With r2SCAN+rVV10, we obtain for MoSSe3W [P3m1] (remark: doubtful: it includes the strain energy of another functional's geometry) an enthalpy of formation of -0.74 eV per atom.
Calculations on In2O3 [C2/m] with PBE+D3(BJ) (remark: doubtful: it includes the strain energy of another functional's geometry) yield an enthalpy of formation of -1.57 eV per atom. Measurements on In2O3 (Ia-3) find a formation enthalpy of -221.5 kcal/mol (298 K).
Calculations on GaIMnTe2 [P2/m] with DFT-PBEsol (remark: doubtful: it relaxed to a cell whose proportions differ from the given one's by over 8%) yield an enthalpy of formation of -0.02 eV per atom.
Calculations on O6SnSr2Ti [I4/m] with DFT-PBEsol yield an enthalpy of formation of -2.81 eV per atom.
With DFT (LDA), we obtain for Al2As3Ga [Cm] (Cm configuration, 39% heteroatomic pairs) (remark: doubtful: it includes the strain energy of another functional's geometry) an enthalpy of formation of -0.41 eV per atom.
Calculations on a free-standing 2D crystal of S4Se2TiZr2 with DFT-PBE yield an enthalpy of formation of -1.39 eV per atom.
Calculations on Mo3NbO8 [P2/m] with DFT-r2SCAN yield an enthalpy of formation of -2.22 eV per atom.
With DFT-PBE, we obtain for InN3Sc2 [Immm] an enthalpy of formation of -1.11 eV per atom.